Simulation summary

Crystal & Space group & Theory & Result \\
\hline
Fe12GaSi3 & R-3m & r²SCAN & smallest iron–iron separation d$_{min}$ 2.42 Å; nearest-neighbour bond length d(Fe–Si) 2.42 Å; nearest-neighbour bond length d(Fe–Ga) 2.48 Å \\
Al$_2$Ir$_2$La & I4/mmm, tetragonal & r²SCAN & nearest-neighbour bond length d(Ir–Al) 2.52 Å; nearest-neighbour bond length d(La–Ir) 3.18 Å \\